- CaAg6Sb2 (space group #123): DFT-r2SCAN density 7.941 g/cm^3, average nearest-neighbor distance ⟨d_NN⟩ 2.916 Å, unit-cell edge length a 4.277 Å, unit-cell parameter c 10.64 Å, mean Sb-site bond distance (CN = 5) 2.882 Å
- BaAl2GeO6 (space group #148): DFT-HSE06 density 4.579 g/cm^3, average nearest-neighbor distance ⟨d_NN⟩ 1.959 Å, unit-cell edge length a 4.908 Å, unit-cell parameter c 18.77 Å, mean Ge-site bond distance (CN = 6) 1.901 Å
- NbMo2Mn6Si3 (space group #12): DFT-r2SCAN density 8.030 g/cm^3, average nearest-neighbor distance ⟨d_NN⟩ 2.486 Å, unit-cell edge length a 8.232 Å, b-axis length 5.691 Å, unit-cell parameter c 6.421 Å, β (conventional cell) 106.1 degrees
- Co2Sn3 (space group #164): DFT-r2SCAN density 8.973 g/cm^3, average nearest-neighbor distance ⟨d_NN⟩ 2.625 Å, unit-cell edge length a 4.400 Å, unit-cell parameter c 5.233 Å, mean first-shell distance at the Sn site 2.843 Å
- HfZrSiO6 (space group #156): DFT-r2SCAN density 7.360 g/cm^3, average nearest-neighbor distance ⟨d_NN⟩ 1.983 Å, unit-cell edge length a 3.562 Å, unit-cell parameter c 8.085 Å, mean Si-site bond distance (CN = 8) 2.017 Å
- YPS (space group #62): DFT-PBEsol density 4.455 g/cm^3, average nearest-neighbor distance ⟨d_NN⟩ 2.591 Å, unit-cell edge length a 16.65 Å, b-axis length 3.651 Å, unit-cell parameter c 3.727 Å, mean P-site bond distance (CN = 2) 2.343 Å
- SnMn4Se2Te3 (space group #119): DFT-r2SCAN density 4.620 g/cm^3, average nearest-neighbor distance ⟨d_NN⟩ 2.682 Å, unit-cell edge length a 4.420 Å, unit-cell parameter c 32.35 Å, mean Sn-site bond distance (CN = 4) 3.078 Å
- Cs4Sn2Cl4IBr3 (space group #38): DFT-r2SCAN density 3.709 g/cm^3, average nearest-neighbor distance ⟨d_NN⟩ 3.107 Å, unit-cell edge length a 7.885 Å, b-axis length 7.884 Å, unit-cell parameter c 18.40 Å, mean Sn-site bond distance (CN = 6) 2.865 Å
- MnSnS3 (space group P21/m), spins alternating (010) planes: rev-vdW-DF2 density 3.902 g/cm^3, average nearest-neighbor distance ⟨d_NN⟩ 2.385 Å
- Mg4Hg2SeTe5 (space group #8): DFT-r2SCAN density 5.088 g/cm^3, average nearest-neighbor distance ⟨d_NN⟩ 2.739 Å, unit-cell edge length a 16.77 Å, b-axis length 4.547 Å, unit-cell parameter c 10.79 Å, β (conventional cell) 105.5 degrees
- SrV2O4 (space group #63): DFT-PBEsol density 5.529 g/cm^3, average nearest-neighbor distance ⟨d_NN⟩ 2.033 Å, unit-cell edge length a 3.095 Å, b-axis length 9.755 Å, unit-cell parameter c 10.09 Å, mean Sr-site bond distance (CN = 6) 2.476 Å
- NbSn2Te6 (space group #12): rVV10 density 6.186 g/cm^3, average nearest-neighbor distance ⟨d_NN⟩ 2.920 Å, unit-cell edge length a 18.66 Å, b-axis length 4.009 Å, unit-cell parameter c 7.944 Å, β (conventional cell) 98.00 degrees